Crystal	Symmetry	Case	Method	Remark	Highest phonon wavenumber at q = 0 (without LO–TO splitting) [1/cm]
cubic Y$_{3}$InO	Pm$\bar{3}$m, #221	-	r2SCAN	without LO-TO splitting	386
Y3AsBi2	P-3m1	on the lattice of Y3PBi2	HSE06	without LO-TO splitting	195
tetragonal RuRh$_{3}$Al$_{4}$	P4/mmm, #123	-	PET-OMAD-S (machine-learned potential)	without LO-TO splitting	390
D019 WCo$_{3}$	P6$_{3}$/mmc, #194	+3% biaxial strain in the (10-10) plane	r2SCAN	without LO-TO splitting	299
orthorhombic TiCoMo	Imma, #74	-	r2SCAN	without LO-TO splitting	343
trigonal Hf$_{2}$NbC$_{3}$	P$\bar{3}$m1, #164	-	HSE06	without LO-TO splitting	670
tetragonal LaCoNiAs$_{2}$	I$\bar{4}$m2, #119	-3% uniaxial strain along [001], other dimensions held	HSE06	doubtful; without LO-TO splitting	229
cubic K$_{2}$NbRuO$_{6}$	Fm$\bar{3}$m, #225	-	MACE-MPA-0 (machine-learned potential)	without LO-TO splitting	788
trigonal ordered Cd$_{0.5}$Hg$_{0.5}$Se	P3m1, #156	-	optB88-vdW	without LO-TO splitting	193
W2B	I4/mcm	-	PET-OMat-S (machine-learned potential)	without LO-TO splitting	558
rhombohedral In$_{5}$N$_{3}$P$_{2}$	R3m, #160	-	PET-MAD-S 1.6 (machine-learned potential)	without LO-TO splitting	561
tetragonal MnOsSi$_{4}$	P4/mmm, #123	-	r2SCAN	without LO-TO splitting	568
trigonal Ti$_{3}$Ru$_{3}$C$_{2}$N$_{4}$	P3m1, #156	-	MACE-MPA-0 (machine-learned potential)	without LO-TO splitting	537
trigonal SrCd$_{2}$P$_{2}$	P$\bar{3}$m1, #164	-	PBEsol	without LO-TO splitting	256
Cd3S2Se	Cmc21	-	PBEsol	without LO-TO splitting	287
hexagonal TiNiGa	P$\bar{6}$2m, #189	+1% biaxial strain in the (10-10) plane	r2SCAN	without LO-TO splitting	271